Calculated properties

1. triclinic InGaAlAsSb₂ (space group P1, triclinic): MS2 (remark: doubtful: it includes the strain energy of another functional's geometry) energy relative to the composition-weighted average of Ga₂AlAsSb₂ and In₂AlAsSb₂ in their Cm forms -5.044 meV/atom